PBEsol run on K2 Na2 Po1 Te1 (P4/nmm), superlattice, 2/2 stacking finished: elastic Debye temperature = 161.8 K
PET-OMat-S (machine-learned potential) run on TaMnFe (Imma) finished: elastic Debye temperature = 346.6 K
MACE-MPA-0 (machine-learned potential) run on ordered YSn0.5Ge0.5 (Amm2), superlattice, 1/1 stacking finished: elastic Debye temperature = 303.9 K
PBEsol run on Ca1 Ge2 N2 Sr1 (P21/m), superlattice, 2/2 stacking finished: elastic Debye temperature = 400.4 K